AlIn2As3 [Cmc21] | DFT (LDA) (remark: doubtful: it includes the strain energy of another functional's geometry) | E_mix (ref. InAs and AlAs, both P3m1) -0.873 meV atom⁻¹